Calculated properties

[HSE06+BSE] Zn2SiO4-III (space group Pnma), +4.5% shear strain between [001] and [010]: n at 589 nm including e–h interaction = 1.792 [experimental value: unstrained Zn2SiO4 (willemite, R-3): refractive index = 1.69 (at 589 nm, single value)]
[r²SCAN] CuAl5 (space group P-3m1), on the lattice of AgAl5: phonon-induced electrical resistivity parallel to the basal plane at 300 K = 6.647 μΩ-cm, phonon-induced electrical resistivity in the c direction at 300 K = 9.885 μΩ-cm, dimensionless electron–phonon coupling λ_el-ph = 0.620, electron mean free path (EMFP) at 300 K = 10.37 nm
[DD-RSH-CAM] CaMnSiCO6 (space group R3): net spin moment = 0.50 μB per atom
[PET-OMAD-S (machine-learned potential)] Tl3VSe4 (space group I-43m), +4.5% biaxial strain in the (111) plane: volume per atom = 28.9 Å³ per atom
[PET-OMAD-S (machine-learned potential)] Y3Ag3ZrTe8 (space group R-3m): frequency of the lowest Γ-point optical mode (negative values denote imaginary frequencies) = -40.00 cm^-1
[r²SCAN] SnSi3Ge4 (space group P3m1), at 1 GPa: calculated energy gap = 0.00 eV
[r²SCAN] Mo3Co3Al2 (space group R32), at 12 GPa: frequency of the lowest Γ-point optical mode (negative values denote imaginary frequencies) = 86.30 cm^-1
[HSE] HfZrZn (space group P63/mmc): density of states within about 0.2 eV of the Fermi energy = 1.067 states/eV per atom
[r²SCAN] Si5C2Ge3 (space group R3m), at 2 GPa (remark: without LO-TO splitting): top zone-centre optical mode = 753 cm^-1
[HSE] NiRu3 (space group C2/m): volume per atom = 12.7 Å³ per atom
[PET-MAD-S 1.6+D3(BJ) (machine-learned potential)] AgAuBr2Cl2 (space group P-1), -3% biaxial strain in the (001) plane (remark: without LO-TO splitting): top zone-centre optical mode = 335 cm^-1
[PET-OMat-S (machine-learned potential)] V2Sn (space group I4/mmm), -1% biaxial strain in the (100) plane: frequency of the lowest Γ-point optical mode (negative values denote imaginary frequencies) = 179.5 cm^-1
[HSE] Nb2Ni3Co (space group R-3m), at 2.5 GPa: calculated energy gap = 0.00 eV
[mTASK] FrCuO2 (space group Cmcm): calculated energy gap = 1.67 eV
[PET-OMAD-S (machine-learned potential)] Hf2CuB2 (space group Cmmm) (remark: without LO-TO splitting): top zone-centre optical mode = 771 cm^-1
[r²SCAN] Ba2La4S7O (space group R3m): directional harmonic mean hole mass ⟨1/m_h*⟩⁻¹ = 1.544 m0, maximum phonon frequency at Γ (simulation cell) = 310.5 cm^-1, enthalpy of mixing ΔH_mix from the Fd-3m end members BaLa2O4 and BaLa2S4 = 25.53 meV atom⁻¹
[r²SCAN] LaMgAsO (space group P4/nmm): volume per atom = 20.4 Å³ per atom
[MACE-MPA-0 (machine-learned potential)] Cs2Sn2Cl5I (space group Amm2), -1% biaxial strain in the (001) plane: strain energy = 1.018 meV atom⁻¹, mean in-plane stress (negative in compression) = -0.430 GPa
[PET-OMat-S (machine-learned potential)] HfRhBi (space group F-43m): volume per atom = 22.1 Å³ per atom
[PET-OMat-S+D3(BJ) (machine-learned potential)] Bi3SbSe2Te4 (space group R3m), +1.5% uniaxial strain along [1-100], other dimensions held: strain energy = 1.483 meV atom⁻¹, uniaxial tensile stress (negative in compression) = 0.937 GPa
[MACE-MPA-0 (machine-learned potential)] Ba2LuPO6 (space group Fm-3m) (remark: without LO-TO splitting): top zone-centre optical mode = 636 cm^-1
[GGA-PBEsol] Zr2Cd3 (space group P4/nmm) (remark: doubtful): density of states within about 0.2 eV of the Fermi energy = 0.677 states/eV per atom
[PET-MAD-S 1.6 (machine-learned potential)] BaB2SiTe6 (space group P1): arithmetic mean of the Voigt and Reuss shear moduli = 16.39 GPa, E_Hill = 41.43 GPa, ν_H = 0.264, polycrystalline P-wave velocity = 3.075 km/s, polycrystalline shear wave velocity = 1.741 km/s, θ_D from elastic constants = 187.1 K
[HSE03] MnFe7 (space group Fm-3m), on the lattice of MnNi7: net spin moment = 3.01 μB per atom
[HSE] Zr2PtNiGe2 (space group R3m): density ρ = 8.910 g/cm^3, average nearest-neighbor distance = 2.556 Å, a-axis lattice constant = 4.248 Å, unit-cell parameter c = 20.81 Å, mean radius of the first coordination shell around the zirconium site = 2.757 Å
[r2SCAN0] Sr3La4O9 (space group R32): calculated energy gap = 5.53 eV
[HSE] SrHgSi (space group P63/mmc), +1.6% uniaxial strain along [0001]: calculated energy gap = 0.00 eV
[HSEsol] MoAl4 (space group I4/m): calculated energy gap = 0.00 eV
[HSE] ScCuSi (space group P63/mmc), +1.6% biaxial strain in the (0001) plane (remark: without LO-TO splitting): top zone-centre optical mode = 328 cm^-1
[PBEsol+DMFT] ilmenite-type NaNbO3: largest local d moment surviving at long times in the paramagnet = 0.013 μB, maximum equal-time d-shell moment = 1.362 μB
[HSEsol] Mg3TiPd4 (space group P4/mmm): calculated energy gap = 0.00 eV
[r2SCAN+D3(BJ)] PNO2F6 (space group Cmmm): frequency of the lowest Γ-point optical mode (negative values denote imaginary frequencies) = 22.49 cm^-1